## hydroxylated monoclinic HfO₂(1̄11) surface (2.3 terminal OH/nm², 2.3 bridging OH/nm²), C atom (bonded to 3 F and C; one of 2 alike) of intact adsorbed hexafluoroacetylacetone (enol), coverage = 0.76/nm2
r²SCAN ΔSCF on r²SCAN+rVV10 geometries results
remark: not checked against measurements; at best metastable, as a reacted form is lower; a bond of the surface opens
C 1s BE shift relative to the free Hhfac molecule (C bonded to 3 F and C), 2-atom average: -1.42 eV
initial-state part of the C 1s shift (relative to C bonded to 3 F and C in gaseous Hhfac, a mean over 2 such atoms): -0.20 eV
final-state (screening) part of the C 1s shift (relative to C bonded to 3 F and C in gaseous Hhfac, a mean over 2 such atoms): -1.22 eV

## SiO₂(101) (α-cristobalite, single SiOH: 4.9 nm⁻²), C atom (in C2H6OSSb; bonded to 2 H, O and C) of the adsorbed product of the step O-Sb(OEt)2* + H2S → O-Sb(OEt)(SH)* + EtOH (earlier: Sb(OEt)3 binds at O-H and loses OEt as EtOH), coverage = 0.61/nm2
PBEsol ΔSCF on r²SCAN+rVV10 geometries results
remark: not checked against measurements; the product may have lower forms; less sure, as electrons probably drifted into a level that the hole pulls down
core-level C 1s binding-energy shift (relative to C bonded to 2 H, O and C in gaseous Sb(OEt)3): 0.25 eV